Calculated properties

1. the reaction Ru(CH2CHCH2)2(cod)* → Ru(CH2CHCH2)(CH2CHCH)(cod)* + H* on Ru(0001) precovered with 1.9 CH2CHCH2 per nm², 1.59 nm² cell, cod: 1,5-cyclooctadiene: harmonic transition-state theory on r2SCAN+rVV10//rev-vdW-DF2 (remark: the same calculation in rev-vdW-DF2 missed its lab check on clean surfaces' barriers; may be too fast, as any rise to the separated fragments isn't counted) log10 of the forward rate constant in s⁻¹ at 200 °C 12.5, log10 of the forward rate constant in s⁻¹ at 300 °C 12.6, log10 of the forward rate constant in s⁻¹ at 400 °C 12.7
2. the reaction (CH3)3CNH2* → CH3C(CH2)(CH3)NH2* + H* on Ir(111) precovered with 2.5 Me-amd per nm², 1.61 nm² cell, Me-amd: N,N'-dimethylacetamidinate: harmonic transition-state theory on optB88-vdW//rev-vdW-DF2 (remark: the same calculation in rev-vdW-DF2 missed its lab check on clean surfaces' barriers; may be too fast, as any rise to the separated fragments isn't counted) log10 of the forward rate constant in s⁻¹ at 200 °C 4.2, log10 of the forward rate constant in s⁻¹ at 300 °C 5.6, log10 of the forward rate constant in s⁻¹ at 400 °C 6.7
3. Rh(cyclo-CH₂CH₂CHCHCH₂CHCHCH)* → Rh* + cyclo-CH₂CH₂CHCHCH₂CHCHCH* on Rh(100): harmonic transition-state theory on rev-vdW-DF2 (remark: this method missed its lab check on barriers; DFT didn't follow the whole path) log10 of the forward rate constant in s⁻¹ at 200 °C 1.9, log10 of the forward rate constant in s⁻¹ at 300 °C 3.7, log10 of the forward rate constant in s⁻¹ at 400 °C 5.0, log₁₀(k_−1/s⁻¹), reverse step, per site with θ = 1 for each reacting adsorbate, T = 300 °C 1.9